DFT results

With r²SCAN+U with the gap of HSE06, with independent particles, we obtain for NiSO$_{4}$ (nickelous sulfate) (Cmcm) an Im(ñ) of the film at 193 nm of 0.35 and a film refractive index at 193 nm of 1.83. Calculations on perovskite strontium molybdenum trioxide (Pm$\bar{3}$m) with r²SCAN, with independent particles yield an Im(ñ) of the film at 193 nm of 0.84, a film refractive index at 193 nm of 2.05 and an absorber thickness for OD = 3 at λ = 193 nm of 125 nm. With r²SCAN, with independent particles, we obtain for TaNb2In (Cmmm) an Im(ñ) of the film at 193 nm of 2.86, a film refractive index at 193 nm of 1.20 and an absorber thickness for OD = 3 at λ = 193 nm of 38 nm. Calculations on La$_{3}$CuN$_{3}$ (P4/mmm) with r²SCAN+rVV10, with independent particles yield an Im(ñ) of the film at 193 nm of 1.43 and a film refractive index at 193 nm of 2.05. Calculations on M-type terbium orthotantalate with r²SCAN with the gap of HSE06, with independent particles yield an Im(ñ) of the film at 193 nm of 0.33 and a film refractive index at 193 nm of 2.87. Calculations on Ta$_{3}$Te$_{2}$ (I4/mmm) with r²SCAN+rVV10, with independent particles yield an Im(ñ) of the film at 193 nm of 2.69 and a film refractive index at 193 nm of 1.63. Calculations on hexagonal gadolinium trihydroxide with r²SCAN with the gap of HSE06, with independent particles yield an Im(ñ) of the film at 193 nm of 0.17 and a film refractive index at 193 nm of 2.12. Calculations on KTlSe (P21/m) with r²SCAN with the gap of HSE06, with independent particles yield an Im(ñ) of the film at 193 nm of 1.44 and a film refractive index at 193 nm of 1.27. Calculations on LaRhIn$_{5}$ (P4/mmm) with r²SCAN, with independent particles yield an Im(ñ) of the film at 193 nm of 2.24 and a film refractive index at 193 nm of 1.16. With r²SCAN with the gap of HSE06, with independent particles, we obtain for CdBeGe$_{2}$N$_{4}$ (I$\bar{4}$) an Im(ñ) of the film at 193 nm of 0.62 and a film refractive index at 193 nm of 2.80. With r²SCAN+U+rVV10 with the gap of HSE06, with independent particles, we obtain for anticotunnite dicesium sulfide an Im(ñ) of the film at 193 nm of 0.95 and a film refractive index at 193 nm of 1.62. Calculations on Y$_{2}$SiP (Cmcm) with r²SCAN+rVV10, with independent particles yield an Im(ñ) of the film at 193 nm of 2.00 and a film refractive index at 193 nm of 1.71. With r²SCAN+rVV10, with independent particles, we obtain for GaSn$_{2}$Bi (R3m) an Im(ñ) of the film at 193 nm of 2.03 and a film refractive index at 193 nm of 0.67. With r²SCAN, with independent particles, we obtain for Mn$_{6}$Fe$_{7}$ (R$\bar{3}$m) an Im(ñ) of the film at 193 nm of 1.97 and a film refractive index at 193 nm of 1.07. With r²SCAN, with independent particles, we obtain for YRh$_{3}$As$_{2}$ (C2/m) an Im(ñ) of the film at 193 nm of 1.76 and a film refractive index at 193 nm of 1.92. Calculations on Lu2CuO4 (I4/mmm) with r²SCAN+U with the gap of HSE06, with independent particles yield an Im(ñ) of the film at 193 nm of 0.18 and a film refractive index at 193 nm of 2.36. Calculations on Al$_{2}$GeTe (I$\bar{4}$2d) with r²SCAN with the gap of HSE06, with independent particles yield an Im(ñ) of the film at 193 nm of 2.62 and a film refractive index at 193 nm of 1.17. Calculations on SrAlGeH (P3m1) with r²SCAN with the gap of HSE06, with independent particles yield an Im(ñ) of the film at 193 nm of 2.18 and a film refractive index at 193 nm of 0.96. Calculations on LaRhGa6 (P4/mmm) with r²SCAN, with independent particles yield an Im(ñ) of the film at 193 nm of 2.32, a film refractive index at 193 nm of 1.16 and an absorber thickness for OD = 3 at λ = 193 nm of 48 nm. Calculations on Bi$_{2}$Sn$_{2}$S$_{5}$ (P$\bar{3}$m1) with r²SCAN+rVV10 with the gap of HSE06, with independent particles yield an Im(ñ) of the film at 193 nm of 1.79 and a film refractive index at 193 nm of 0.88. With r²SCAN, with independent particles, we obtain for Y$_{2}$Zr$_{2}$N$_{3}$ (C2/m) an Im(ñ) of the film at 193 nm of 1.36, a film refractive index at 193 nm of 2.04 and an absorber thickness for OD = 3 at λ = 193 nm of 77 nm. With r²SCAN, with independent particles, we obtain for cubic strontium nickelate an Im(ñ) of the film at 193 nm of 0.34 and a film refractive index at 193 nm of 1.21. With r²SCAN+rVV10, with independent particles, we obtain for La4Bi3Se (P2/c) an Im(ñ) of the film at 193 nm of 2.29 and a film refractive index at 193 nm of 1.45. With r²SCAN, with independent particles, we obtain for K$_{2}$Ba$_{2}$Pt (R$\bar{3}$m) an Im(ñ) of the film at 193 nm of 0.48 and a film refractive index at 193 nm of 0.94. With r²SCAN with the gap of HSE06, with independent particles, we obtain for Bi$_{2}$(SO$_{4}$)$_{3}$ (dibismuth trisulfate) (C2/c) an Im(ñ) of the film at 193 nm of 0.42 and a film refractive index at 193 nm of 2.43. Calculations on Sr$_{2}$Ir$_{2}$Cu (Immm) with r²SCAN, with independent particles yield an Im(ñ) of the film at 193 nm of 1.51, a film refractive index at 193 nm of 1.16 and an absorber thickness for OD = 3 at λ = 193 nm of 74 nm. With r²SCAN, with independent particles, we obtain for Er$_{2}$Ir$_{3}$Si (R$\bar{3}$m) an Im(ñ) of the film at 193 nm of 1.82, a film refractive index at 193 nm of 1.99 and an absorber thickness for OD = 3 at λ = 193 nm of 58 nm. Calculations on LaCu$_{3}$Fe$_{4}$O$_{12}$ (Im$\bar{3}$) with r²SCAN, with independent particles yield an Im(ñ) of the film at 193 nm of 0.72 and a film refractive index at 193 nm of 1.63. Calculations on YHf$_{2}$Ru$_{3}$ (P$\bar{3}$m1) with r²SCAN, with independent particles yield an Im(ñ) of the film at 193 nm of 2.44, a film refractive index at 193 nm of 1.99 and an absorber thickness for OD = 3 at λ = 193 nm of 43 nm. With r²SCAN+U with the gap of HSE06, with independent particles, we obtain for Sr$_{2}$GaNbO$_{6}$ (I4/m) an Im(ñ) of the film at 193 nm of 1.23 and a film refractive index at 193 nm of 2.16. Calculations on LiTbSb$_{2}$ (P4/nmm) with r²SCAN, with independent particles yield an Im(ñ) of the film at 193 nm of 2.28, a film refractive index at 193 nm of 1.28 and an absorber thickness for OD = 3 at λ = 193 nm of 48 nm. Calculations on LaIr$_{3}$ (R$\bar{3}$m) with r²SCAN+rVV10, with independent particles yield an Im(ñ) of the film at 193 nm of 2.13, a film refractive index at 193 nm of 1.50 and an absorber thickness for OD = 3 at λ = 193 nm of 51 nm.